DFT results

When Hf5TaC4N2 [P-3m1] is calculated with HSE, the electronic DOS in a window of about ±0.4 eV centered on the Fermi energy is 0.153 states/eV per atom.
When Ba$_3$Be$_3$As$_2$PH$_3$ [R3] is calculated with HSE, the volume is 17.9 Å3/atom.
We ran HISS on Sc substituting for Ca in Ca3AuSn3Ge2 [P31m] (1 in 9) and found that its electronic DOS in a window of about ±0.4 eV centered on the Fermi energy is 0.308 states/eV per atom.
We ran r2SCAN+SOC on the (1 1 0) surface plane of Ta$_2$NbRu [Fm$\bar{3}$m] (9.0 Å thin film) and found that its calculated electronic band gap is 0.00 eV.
When Pb substituting for Sb (site 2 of 2) in a sheet of InSbSe (1 in 12) is calculated with GGA-PBEsol (remark: doubtful), the electron affinity (EA) is 4.73 eV.
We ran GGA-PBEsol on Sn$_2$HgBi$_2$ [P4/mbm] and found that its unit-cell edge length a is 8.600 Å, its c-axis lattice parameter is 3.953 Å, its theoretical density is 9.723 g cm⁻³, its average distance from each atom to its closest neighbor is 3.220 Å and its shortest interatomic distance is 3.200 Å.
We ran HSE06+D3 on MgSb$_2$F$_8$ [C2/m] and found that its mean interlayer spacing ⟨d⟩ is 4.917 Å.
When the point defect $\mathrm{Ti_{Y}}$ (9-fold site) in Y$_2$I$_3$ [C2/m] (1 of 12 replaced) is calculated with r2SCAN+D3(BJ), the total magnetic moment per cell is 1 μB and the maximum local spin moment is 1.724 μB.
We ran BEEF-vdW on the (10-10) surface of ZrNi2Si [P63/mmc] (6.8 Å film) and found that its electronic DOS in a window of about ±0.2 eV centered on the Fermi energy is 0.891 states/eV per atom.
We ran GGA-PBEsol on the (1 1 0) surface plane of MgTaRh$_2$ [P4/mmm] (4.3 Å thin film) and found that its workfunction is 4.31 eV.
When RbI$_3$ [Pnma] is calculated with r²SCAN, the calculated widest gap in the density of states around E$_F$ is 2.059 eV and the calculated E$_{LUMO}$ − E$_{HOMO}$ is 2.059 eV.
When a neutral Ga-on-In antisite in InGaAl3N5 [Imm2] (50-atom cell) is calculated with HSE, the calculated widest gap in the density of states around E$_F$ is 3.389 eV and the calculated E$_{LUMO}$ − E$_{HOMO}$ is 3.389 eV.